First-principles data

crystal, space group, case, method, remark, result
Au₄In₃Sn, Pmm2, -2.4% uniaxial strain along [001], PBE, doubtful, strain energy 2.084 meV atom⁻¹
delafossite CuTaN2, R-3m, -1.2% biaxial strain in the (0001) plane, MACE-MPA-0 (machine-learned potential), -, strain energy 5.072 meV atom⁻¹; mean in-plane stress σ∥ (positive = tensile) -5.378 GPa
Ni₃Ga₂Sb₂, C2/m, +3% uniaxial strain along [100], PET-OMat-S (machine-learned potential), -, "strain energy 5.883 meV atom⁻¹; uniaxial stress (+ tensile, − compressive) 3.672 GPa"
LaLuAl₂O₆, I4̄2m, "+3.6% uniaxial strain along [001], other dimensions held", PBE, doubtful, strain energy 14.03 meV atom⁻¹